crystal & system & theory & remark & energy difference between substitutional C and the most stable state of C there [eV] \\
\hline
C diffusion along the coincidence interface of Rh(111) with Ta-terminated WC-type TaN(0001) & matched at 16:13 surface cells, rotated by 13.9°, TaN strained by 1.5% and 1.5% & DFT (PBEsol) & the same calculation in r2SCAN missed its lab check; an idealized interface; metastable, as the host can rebuild around the defect & 2.04 \\